Relaxed structures from a DFT study of an O vacancy near the interface of amorphous ZrO2 on amorphous Al2O3

They can include metastable forms and reference structures, such as a clean host or a free molecule. Learned potentials proposed many of the starting structures, and made any amorphous part.

A periodic cell (Al52O157Zr40), relaxed in HSE06:
249
Lattice="11 0 0 0 11 0 0 0 23.5601" pbc="T T T"
Zr 0.004 6.574 0.121
Al 3.216 7.123 0.148
O 0.712 4.535 0.166
Zr 4.664 2.211 0.423
Zr 1.132 9.481 0.436
O 9.627 3.105 0.546
O 2.332 0.152 0.605
O 3.685 5.412 0.581
Zr 8.167 1.783 0.806
O 10.136 8.304 1.057
Zr 8.117 9.018 1.053
Zr 4.528 9.94 1.091
O 1.665 7.542 1.261
O 7.364 5.303 1.45
O 8.657 10.943 1.369
O 4.395 7.718 1.452
O 0.906 1.976 1.701
O 6.354 9.801 1.794
Zr 5.247 5.716 1.947
O 4.337 1.058 2.007
O 5.003 3.642 1.986
O 10.205 5.884 2.088
Zr 0.04 3.852 2.176
O 0.779 9.812 2.409
O 6.951 1.589 2.517
O 3.333 9.839 2.701
Zr 2.119 0.601 2.786
Zr 10.61 8.063 3.085
O 8.515 8.956 3.118
O 1.583 4.355 3.188
Zr 8.274 5.4 3.273
Zr 2.958 7.923 3.301
O 3.893 6.125 3.438
O 6.625 6.74 3.38
O 9.469 3.659 3.511
Zr 7.415 10.801 3.522
Zr 5.206 2.357 3.592
O 1.216 7.124 3.961
O 9.102 0.794 4.119
O 6.952 3.978 4.133
O 3.336 1.557 4.157
O 9.348 6.933 4.367
O 0.992 0.763 4.458
O 6.027 9.583 4.474
O 4.435 3.887 4.71
Zr 2.691 4.967 4.722
Zr 7.436 7.96 4.865
O 6.547 1.419 5.007
Zr 8.358 2.552 4.954
O 10.815 8.971 4.987
O 3.457 8.428 5.149
Zr 10.377 10.881 5.493
O 8.393 9.802 5.589
O 1.832 3.396 5.733
O 7.461 6.039 5.746
Zr 2.33 1.407 5.996
Zr 5.836 4.755 6.008
Zr 10.921 7.161 6.082
O 1.61 5.928 6.226
Zr 4.769 9.473 6.194
O 9.962 1.94 6.268
O 10.226 5.193 6.332
O 4.122 0.443 6.402
O 4.133 5.874 6.502
O 7.698 3.522 6.622
O 6.511 8.375 6.659
O 1.247 10.881 6.742
O 4.865 3.267 7.231
Zr 0.751 4.143 7.301
Zr 8.487 5.274 7.506
O 1.103 8.107 7.457
Zr 5.7 1.452 7.622
O 9.374 7.338 7.609
Zr 7.795 9.776 7.558
O 9.888 10.498 7.553
O 7.74 0.869 7.727
Zr 2.858 6.898 7.772
O 1.566 2.306 7.97
O 6.425 5.281 7.985
O 3.761 8.744 7.985
O 5.807 10.373 7.967
Zr 9.549 1.629 8.266
O 9.993 3.728 8.422
Zr 0.715 9.927 8.436
O 1.561 5.428 8.624
O 4.085 1.103 9.075
Zr 5.061 4.286 9.056
O 6.199 2.515 9.284
O 4.124 6.119 9.447
O 8.337 9.278 9.45
O 10.953 0.732 9.545
O 8.597 5.601 9.525
Zr 4.306 10.072 9.571
Zr 9.438 7.471 9.843
O 2.176 10.496 9.75
Zr 2.178 1.866 9.896
O 3.194 3.675 9.868
O 0.04 8.717 9.967
O 8.974 2.206 10.155
O 5.755 8.551 10.208
O 2.25 7.384 10.3
O 0.816 3.606 10.639
Zr 9.585 4.08 10.631
Zr 2.018 5.338 10.653
O 5.799 10.979 10.755
O 10.632 6.061 10.985
Zr 5.463 1.917 11.104
O 5.502 4.075 11.095
Zr 4.432 7.312 11.108
Zr 7.274 9.63 11.182
O 3.607 9.166 11.385
Zr 10.14 0.943 11.498
Zr 1.511 8.982 11.495
O 3.587 1.609 11.59
O 8.466 7.853 11.551
O 8.171 0.373 11.88
O 1.216 1.447 11.856
O 8.149 4.448 12.102
O 3.295 5.959 12.216
O 6.16 6.607 12.201
O 10.878 10.111 12.2
O 10.176 2.852 12.342
Al 6.444 4.87 12.267
Al 0.894 3.217 12.521
Al 10.782 6.294 12.758
O 6.302 2.026 12.94
O 0.96 4.965 12.883
O 1.05 7.558 12.904
Al 2.639 1.12 13.028
Al 7.587 7.345 13.078
O 7.043 9.099 13.165
O 2.031 10.367 13.388
Al 7.971 1.293 13.476
O 9.128 6.253 13.602
O 9.747 0.694 13.753
O 2.084 2.685 13.821
Al 2.659 6.589 13.801
O 4.101 0.541 13.974
O 6.515 4.655 14.029
O 3.654 8.154 13.993
Al 0.231 10.554 13.957
Al 8.313 4.513 14.069
Al 5.504 1.439 14.449
O 8.555 2.781 14.363
Al 3.496 9.897 14.447
O 6.95 0.415 14.697
O 4.19 5.861 14.773
O 6.812 7.324 14.9
Al 6.885 9.646 14.851
Al 10.085 2.004 15.017
O 0.677 0.92 15.163
Al 4.909 7.526 15.169
Al 5.267 4.596 15.279
O 1.654 6.65 15.293
O 10.893 9.402 15.319
O 5.096 2.825 15.486
O 10.915 3.566 15.509
O 5.199 9.458 15.452
Al 1.725 3.118 15.552
O 8.318 9.17 15.82
O 8.447 5.03 15.903
Al 0.49 7.849 15.983
Al 8.242 7.323 16.082
O 2.83 10.264 16.06
O 9.991 6.928 16.233
O 9.301 1.098 16.309
Al 10.254 5.007 16.54
Al 9.544 10.313 16.511
Al 1.484 0.32 16.659
O 4.42 7.441 16.866
O 5.833 4.854 17.009
Al 2.262 6.166 16.978
O 2.033 1.97 17.052
Al 4.346 10.182 17.135
O 5.088 0.727 17.171
Al 5.336 2.388 17.231
Al 7.613 4.472 17.399
O 1.62 7.869 17.405
O 7.113 2.689 17.472
O 0.681 5.456 17.508
O 0.012 10.607 17.598
Al 8.341 1.441 17.701
O 7.418 7.227 17.674
Al 2.481 3.601 17.88
Al 5.69 7.674 18.011
O 8.242 10.685 17.996
O 9.587 4.26 18.06
O 3.191 5.371 18.304
O 5.576 9.403 18.308
O 4.274 3.174 18.48
O 2.81 10.274 18.491
Al 4.922 5.009 18.599
Al 1.998 8.707 18.86
O 7.581 5.004 19.111
Al 7.054 10.017 19.107
O 9.012 1.988 19.215
O 1.198 3.6 19.16
Al 0.072 5.077 19.199
O 5.427 6.604 19.358
Al 10.717 10.593 19.352
Al 7.975 6.81 19.457
O 9.722 6.655 19.623
Al 8.795 3.755 19.688
O 0.435 9.009 19.678
Al 2.669 0.344 19.886
O 7.684 8.623 19.94
O 0.914 0.693 19.961
O 1.068 6.248 20.164
O 2.925 8.023 20.197
O 6.713 0.348 20.309
O 2.801 2.004 20.358
Al 1.035 2.433 20.445
O 5.329 4.398 20.353
Al 3.989 3.227 20.547
Al 10.919 7.549 20.536
O 9.462 10.846 20.53
Al 8.245 1.274 20.693
O 10.237 4.091 20.713
O 7.785 3.026 20.992
Al 2.642 6.31 20.956
O 3.775 10.556 20.971
Al 5.663 6.004 21.135
O 7.334 6.663 21.224
O 2.964 4.505 21.342
Al 5.371 0.155 21.53
Al 3.988 8.765 21.456
O 5.041 2.208 21.614
Al 7.278 8.403 21.741
O 5.701 9.258 21.746
Al 6.367 3.411 21.86
O 4.284 6.916 21.858
O 0.517 2.458 22.157
O 0.007 8.031 22.246
Al 9.586 10.69 22.275
O 8.534 1.085 22.464
Al 10.321 3.846 22.569
O 6.214 5.01 22.604
O 1.933 6.347 22.642
O 8.48 9.4 22.596
O 9.392 5.489 22.905
Al 2.472 4.542 23.105
O 3.132 8.894 23.107
O 0.114 10.966 23.062
O 5.179 0.313 23.282
Al 7.655 5.844 23.263
Al 1.294 1.551 23.539
O 6.604 2.677 23.506
O 2.797 2.776 23.454
O 7.195 7.54 23.542

A periodic cell (Al104O315Zr80, charge +2), relaxed in HSE06:
499
Lattice="11 11 0 -11 11 0 0 0 23.5601" pbc="T T T"
Al 3.306 7.103 0.096
O 0.737 4.47 0.19
Zr 0.046 6.519 0.236
O 0.715 15.502 0.151
Zr 0.032 17.553 0.163
Al 3.253 18.117 0.17
O -3.874 7.294 0.394
Zr 1.124 9.448 0.378
Zr -6.335 13.201 0.442
Zr 4.621 13.2 0.424
Zr 1.121 20.456 0.412
O 7.205 7.271 0.454
O -1.396 14.076 0.511
O -1.368 3.05 0.564
O 3.756 5.373 0.555
O -8.68 11.121 0.599
O 2.302 11.139 0.57
O 3.736 16.399 0.576
Zr -2.874 12.757 0.779
Zr 8.13 12.781 0.807
Zr 8.09 8.908 1.017
Zr 4.495 9.953 1.049
O -0.865 19.292 1.048
O -0.917 8.24 1.076
Zr -2.956 8.924 1.065
Zr -6.508 9.956 1.108
O 1.685 7.539 1.282
O -2.397 10.916 1.345
O 1.674 18.544 1.274
O 4.392 7.716 1.449
O 8.605 10.951 1.409
O -6.618 7.735 1.488
O -3.59 5.026 1.587
O -3.595 15.993 1.605
O 0.9 1.945 1.693
O 6.34 9.785 1.71
O 0.86 12.943 1.66
O -4.681 9.791 1.794
Zr -5.675 5.743 1.932
Zr 5.313 5.727 1.944
O -6.69 12.037 2.013
O 4.37 12.021 1.989
O -6.015 14.628 2.027
O 4.993 14.628 2.004
O -0.752 5.806 2.129
O -0.783 16.864 2.101
Zr 0.031 3.8 2.236
Zr 0.002 14.802 2.159
O 0.733 9.826 2.368
O 0.753 20.812 2.39
O -4.095 12.58 2.465
O 6.983 12.611 2.607
O -7.686 9.837 2.741
O 3.298 9.821 2.672
Zr 2.072 11.575 2.744
Zr -8.914 11.571 2.789
Zr -0.399 8.131 3.082
O 8.514 8.934 3.096
O -2.504 8.965 3.12
O 1.59 15.314 3.104
Zr -0.351 19.052 3.076
O 1.598 4.318 3.202
Zr 2.96 7.894 3.252
Zr 2.998 18.909 3.312
Zr -2.716 5.35 3.4
O 3.906 6.09 3.408
O -4.341 6.722 3.359
O 6.654 6.693 3.395
Zr 7.45 10.758 3.368
Zr -2.716 16.354 3.383
O 3.939 17.107 3.421
Zr -3.598 10.812 3.481
O -1.522 3.595 3.597
Zr -5.806 13.328 3.596
Zr 5.178 13.366 3.604
O -1.512 14.624 3.56
O 1.264 18.074 3.901
O 1.197 7.171 3.962
O -1.905 11.796 4.098
O 3.299 12.556 4.1
O -7.691 12.539 4.157
O -4.038 14.945 4.228
O 6.942 14.948 4.205
O 9.013 11.689 4.294
O -1.62 6.969 4.379
O 0.968 11.761 4.43
O -1.618 17.951 4.403
O -4.983 9.561 4.461
O 6.122 9.641 4.472
O -10.018 11.724 4.495
Zr 2.655 15.967 4.629
Zr 2.741 4.925 4.705
O 4.396 14.879 4.711
O -6.543 14.836 4.771
Zr -3.551 7.977 4.852
Zr 7.46 7.955 4.896
O -0.18 9.011 4.986
O -4.433 12.371 4.953
Zr -2.648 13.523 4.99
Zr 8.333 13.508 5.042
O -0.072 19.961 4.963
O 3.504 8.401 5.115
O -7.545 8.388 5.204
O 6.425 12.552 5.222
Zr -0.641 10.902 5.476
O -2.613 9.806 5.588
Zr 10.415 10.817 5.563
O 1.848 3.369 5.741
O -3.49 6.013 5.678
O 8.559 9.551 5.725
O 1.801 14.395 5.672
O -3.521 17.018 5.788
Zr 2.32 12.415 5.939
Zr -0.047 7.165 6.013
Zr -8.66 12.388 5.997
Zr 5.828 15.765 5.973
Zr 4.783 9.489 6.144
Zr -5.144 15.711 6.062
Zr -0.116 18.149 6.09
O 1.635 5.926 6.162
Zr -6.215 9.476 6.179
O 1.582 16.929 6.156
O -0.964 1.977 6.309
O -0.769 5.226 6.312
O 4.113 11.448 6.342
O -1.031 12.945 6.279
O -0.802 16.162 6.306
O -6.843 11.449 6.39
O 4.145 16.906 6.432
O 4.162 5.869 6.482
O -3.249 3.531 6.689
O -4.481 8.364 6.652
O 6.485 8.376 6.657
O 1.243 10.906 6.726
O -3.295 14.486 6.69
O -9.713 10.874 6.817
O 4.906 14.323 7.223
Zr 0.741 15.139 7.235
Zr 0.733 4.141 7.252
O -6.129 14.236 7.307
O 1.118 8.118 7.41
Zr 5.754 12.475 7.44
O 1.102 19.107 7.447
Zr -2.494 5.307 7.507
O -1.128 10.508 7.536
Zr -2.5 16.246 7.546
O -1.642 7.367 7.634
Zr -3.208 9.772 7.551
Zr 7.805 9.764 7.58
O 9.927 10.506 7.627
Zr 2.882 17.917 7.64
Zr 2.885 6.926 7.675
O -3.291 11.867 7.725
O 7.801 11.866 7.654
Zr -5.332 12.403 7.708
O -1.565 18.253 7.684
O -4.558 5.363 7.93
O 3.787 8.756 7.94
O 5.821 10.418 7.922
O 1.574 13.331 7.937
O 1.546 2.345 8.025
O -7.244 8.738 7.983
O -5.207 10.337 8.006
O -4.578 16.231 8.056
Zr -1.424 1.676 8.278
Zr -1.478 12.642 8.275
O -0.992 3.799 8.439
Zr 0.68 9.928 8.376
O -0.987 14.748 8.443
O 1.571 5.467 8.546
O 1.603 16.446 8.527
Zr 0.724 20.872 8.483
O -7.056 12 9.037
O 4.048 12.079 8.98
Zr 5.196 15.288 9.044
Zr -5.91 15.207 9.133
O 6.218 13.464 9.214
O -4.913 13.406 9.42
O 4.085 6.053 9.481
O 8.351 9.233 9.452
O -2.664 9.388 9.474
Zr 4.316 10.105 9.504
O -0.086 11.741 9.536
O 4.136 17.075 9.46
O 0.008 0.777 9.579
O -2.458 5.62 9.557
Zr -6.723 9.998 9.606
O -2.433 16.581 9.575
O 2.16 10.492 9.719
Zr -1.614 7.536 9.844
Zr 2.23 12.831 9.808
O 3.325 14.638 9.797
O 3.159 3.632 9.906
O -8.841 10.403 9.874
Zr -8.776 12.774 9.865
Zr -1.541 18.432 9.9
O 0.017 8.776 9.957
O 0.058 19.667 10.02
O 5.749 8.541 10.146
O -2.071 13.226 10.146
O -2.002 2.284 10.173
O 2.284 7.46 10.242
O -5.246 8.52 10.211
O 2.307 18.379 10.329
Zr 2.129 5.401 10.479
Zr 2.216 16.306 10.458
O 0.89 14.727 10.634
Zr -1.432 15.102 10.642
O 0.691 3.933 10.735
Zr -1.437 4.197 10.666
O 5.823 10.981 10.703
O -5.293 10.983 10.778
Zr 5.508 12.921 11.043
O -0.526 6.266 11.083
Zr -6.523 7.266 11.138
Zr 4.437 7.36 11.067
O 5.756 15.085 11.085
O -0.427 17.044 11.115
Zr 7.27 9.612 11.154
Zr -3.765 9.708 11.178
O -5.508 15.028 11.21
Zr 1.504 9.133 11.41
O 3.624 9.202 11.391
Zr -5.524 12.894 11.373
Zr -0.834 0.96 11.486
O -2.655 7.914 11.524
O -7.335 9.09 11.487
Zr -0.914 11.951 11.508
O 3.62 12.613 11.485
O -2.565 18.855 11.573
Zr 1.561 19.934 11.556
O 1.223 12.462 11.76
O -7.402 12.591 11.756
O 1.202 1.649 11.854
O 8.23 11.313 11.855
O -2.911 11.471 11.962
O 3.19 6.047 12.225
O 6.116 6.619 12.213
O -0.122 10.179 12.239
O -2.842 15.456 12.153
O 3.251 16.856 12.206
O -0.043 21.152 12.189
O -4.861 6.586 12.285
O -0.828 13.835 12.293
Al -4.543 15.895 12.313
O -0.915 2.819 12.399
Al 0.737 3.406 12.449
O -2.648 4.676 12.372
Al -4.426 4.878 12.377
Al 0.886 14.217 12.367
Al -0.445 6.61 12.83
O 1.003 7.717 12.874
Al 2.66 12.23 12.936
O 6.39 13.011 12.87
Al -0.254 17.279 12.873
O 1.095 18.452 13.022
Al -3.488 7.47 13.092
O 6.973 9.105 13.132
O -4.056 9.19 13.143
Al -3.445 18.363 13.088
O 0.466 5.117 13.163
Al -8.542 12.426 13.16
O -4.83 12.917 13.236
O 0.716 15.824 13.23
O -8.895 10.324 13.328
O 2.062 10.472 13.376
Al 7.991 12.17 13.458
Al 2.465 6.924 13.575
Al -3.076 12.281 13.637
O 2.179 13.899 13.57
O 1.983 3.254 13.729
O -1.93 17.315 13.681
O 9.761 11.636 13.803
O -1.263 11.734 13.846
O 4.165 11.663 13.842
Al 2.653 17.49 13.787
O -1.94 6.862 13.881
Al 0.29 21.569 13.944
Al 0.268 10.652 14.026
O -4.376 4.555 14.119
O -7.489 8.04 14.115
O 3.582 8.23 14.077
Al -2.65 15.546 14.125
O -4.44 15.719 14.066
Al -2.566 4.287 14.248
Al 3.545 10.052 14.417
O -7.301 11.976 14.437
Al 5.582 12.496 14.381
Al -7.6 9.793 14.452
O 8.418 13.562 14.492
O -2.453 13.804 14.459
O 0.982 1.152 14.726
O 6.936 11.368 14.681
O 4.321 16.778 14.702
Al 1.163 4.549 14.76
Al 6.842 9.609 14.832
Al -0.86 2.04 14.898
O -4.299 7.421 14.899
O 6.752 7.389 14.907
Al -4.167 9.58 14.872
O -4.017 11.366 14.887
Al -5.575 12.367 14.88
Al 1.468 15.045 14.863
O 1.876 6.21 15.046
O -0.613 3.889 15.072
O 4.296 5.897 15.13
O 0.808 12.165 15.055
Al -0.847 13.093 15.055
Al -6.126 7.441 15.154
Al 4.918 7.605 15.172
O -5.922 9.542 15.291
Al 5.336 15.528 15.298
O 1.881 16.793 15.289
O 5.16 9.497 15.429
O -0.144 9.553 15.363
Al -5.54 15.664 15.423
O -0.182 20.63 15.363
O -0.24 14.805 15.46
O 5.187 13.755 15.577
O -5.824 13.958 15.668
Al -2.632 7.214 15.829
O -2.724 9.096 15.82
O 8.248 9.167 15.811
Al -8.593 12.017 15.839
O -2.582 5.174 15.954
O -8.209 10.292 16.05
O 3.032 10.762 15.966
O -2.615 16.214 15.967
Al -2.797 18.3 16.092
Al 2.129 12.292 16.224
O 2.315 14.152 16.193
O -0.88 6.919 16.442
O 9.733 12.229 16.438
O -1.02 18.067 16.369
Al -1.65 10.349 16.525
Al 9.347 10.42 16.49
O -1.382 12.166 16.477
O 1.039 4.632 16.619
Al -0.752 5.063 16.58
Al 2.881 6.398 16.58
Al -0.826 16.142 16.602
Al 0.15 8.355 16.651
Al 0.059 19.447 16.664
O -6.587 7.53 16.849
O -5.955 11.767 16.824
O 4.3 7.548 16.892
O -8.58 13.211 17.032
O 5.728 15.906 17.037
Al 2.102 17.182 17.022
Al -6.654 10.127 17.06
O -5.071 15.95 17.145
Al 4.34 10.283 17.187
Al 5.504 13.399 17.346
Al -3.535 4.867 17.45
O 1.669 7.684 17.35
Al -5.594 13.394 17.356
O 1.621 18.892 17.367
O 5.28 11.727 17.502
O 7.261 13.935 17.489
Al -3.342 15.575 17.534
O -3.545 6.991 17.589
Al 8.514 12.693 17.632
O -3.813 13.756 17.551
O 0.601 16.465 17.584
Al 2.08 3.738 17.737
O 8.033 11.016 17.727
Al -2.49 12.619 17.739
O -3.63 18.203 17.69
O 3.254 5.14 17.841
O -0.594 9.62 17.777
O -2.943 10.923 17.828
O -0.637 20.701 17.78
O 2.433 12.485 17.933
Al -5.248 7.635 17.951
Al 5.645 7.629 18.046
Al 2.496 14.324 17.979
O -5.329 9.406 18.116
O -1.51 15.257 18.053
O 3.114 16.188 18.067
O -1.159 4.53 18.214
O 5.572 9.353 18.206
O 2.956 9.99 18.382
O -7.939 10.158 18.487
O 4.35 14.168 18.556
Al 4.803 16.003 18.622
O -6.456 14.105 18.702
Al -6.071 15.915 18.653
Al 2.155 8.535 18.848
Al 6.931 10.249 18.85
Al 2.194 19.66 18.863
Al -3.967 10.131 18.961
O -1.873 2.054 19.227
O 1.107 3.683 19.221
O -3.344 5.07 19.201
O 1.132 14.524 19.157
O -5.635 6.592 19.305
O -1.87 13.013 19.317
Al 0.127 16.046 19.284
O -3.368 16.117 19.263
O 5.247 6.552 19.352
Al -0.3 10.326 19.39
Al 2.661 11.44 19.438
Al -2.943 17.953 19.437
Al -0.293 21.392 19.365
Al -2.929 6.865 19.46
Al -0.055 5.092 19.567
O -10.099 11.663 19.629
O -1.207 17.824 19.642
Al -2.248 3.76 19.721
O -3.278 8.703 19.699
O 7.744 8.882 19.667
O -1.199 6.729 19.813
O 0.69 8.929 19.805
Al -8.321 11.304 19.769
O 0.841 11.583 19.756
Al -2.215 14.794 19.772
O 0.728 20.023 19.821
O 1.154 6.22 20.184
O 3.039 7.88 20.201
O 1.151 17.236 20.18
O 3.069 18.921 20.18
O -4.312 11.358 20.25
O 6.706 11.388 20.261
O -8.227 12.957 20.312
Al 1.032 2.331 20.361
O 2.732 12.963 20.443
Al 0.981 13.26 20.388
O 5.285 15.438 20.402
O -1.568 10.72 20.536
O 9.505 10.835 20.542
Al -6.987 14.167 20.516
O -5.662 15.442 20.508
Al 3.938 14.196 20.58
Al 0.05 18.567 20.59
Al 0.078 7.564 20.682
O 3.733 10.598 20.744
Al -2.756 12.247 20.69
Al 8.256 12.259 20.663
O -0.786 15.228 20.738
O -0.888 4.145 20.848
O 7.719 13.97 20.932
Al 2.736 6.266 21.041
O -7.276 10.559 20.974
O -3.22 13.991 21.01
Al 2.704 17.296 21.037
O -3.739 17.994 21.11
Al -5.28 6.037 21.154
Al 5.742 6.083 21.182
O -3.7 6.854 21.162
O 2.971 4.46 21.329
Al -3.71 8.579 21.448
Al 7.269 8.727 21.361
Al 3.961 8.855 21.392
Al 5.258 11.25 21.423
O 2.962 15.506 21.364
Al -6.99 8.772 21.468
Al -5.677 11.223 21.507
O -5.95 13.166 21.593
O 5.028 13.206 21.589
O -5.286 9.306 21.659
O 5.664 9.347 21.665
Al 6.35 14.411 21.842
Al -4.646 14.458 21.835
O -6.662 6.916 21.925
O 4.331 6.921 21.957
O 0.509 2.406 22.084
O 0.434 13.402 22.092
Al -1.477 10.609 22.302
Al 9.55 10.667 22.298
O 0.078 19.052 22.295
O 0.128 8.06 22.368
O -2.55 11.986 22.448
O 8.505 12.063 22.455
Al -0.654 3.809 22.638
O -4.619 5.02 22.564
O -2.565 9.255 22.584
O 8.413 9.343 22.561
Al -0.666 14.841 22.561
O -4.563 16.076 22.572
O 1.957 6.296 22.677
O 1.956 17.34 22.682
O -1.573 5.481 23
O -1.576 16.486 22.953
Al 2.502 4.5 23.118
O -7.847 8.883 23.107
O 3.132 8.901 23.065
O 0.061 10.929 23.052
O -10.914 10.952 23.064
Al 2.482 15.53 23.133
O 5.062 11.315 23.206
O -5.839 11.3 23.278
O -8.205 13.733 23.44
O 2.758 13.759 23.446
Al 1.292 1.524 23.522
Al -3.275 5.713 23.499
Al 1.25 12.52 23.49
O -4.432 13.703 23.485
O 6.563 13.655 23.495
Al -3.239 16.684 23.542
